Calculated properties

According to r²SCAN, hcp Ag in P63/mmc has an in-plane ρ<sub>0</sub> × λ (⊥ c) of 8.322 10⁻¹⁶ Ω m² and a c-axis resistivity–mean free path product of 8.784 10⁻¹⁶ Ω m².
According to PBEsol, ordered Hf<sub>1.5</sub>Zr<sub>0.5</sub>Al in P-3m1 has an in-plane ρ<sub>0</sub> × λ (⊥ c) of 13.14 10⁻¹⁶ Ω m², a c-axis resistivity–mean free path product of 10.05 10⁻¹⁶ Ω m², a Voigt-Reuss-Hill Poisson ratio ν<sub>VRH</sub> of 0.275, a polycrystalline longitudinal elastic wave velocity v<sub>l</sub> of 4.529 km s⁻¹, a polycrystalline transverse sound velocity of 2.522 km s⁻¹ and a Debye temperature from elastic wave velocities of 310.8 K.
At the PBEsol level, Rh<sub>3</sub>SiY<sub>2</sub> in R-3m shows an in-plane ρ<sub>0</sub> × λ (⊥ c) of 18.98 10⁻¹⁶ Ω m², a c-axis resistivity–mean free path product of 7.841 10⁻¹⁶ Ω m², a Voigt-Reuss-Hill Poisson ratio ν<sub>VRH</sub> of 0.328, a polycrystalline longitudinal elastic wave velocity v<sub>l</sub> of 5.343 km s⁻¹, a polycrystalline transverse sound velocity of 2.704 km s⁻¹ and a Debye temperature from elastic wave velocities of 352.2 K.
According to r²SCAN, Zr2InZn in P4/mmm has an in-plane ρ<sub>0</sub> × λ (⊥ c) of 11.95 10⁻¹⁶ Ω m².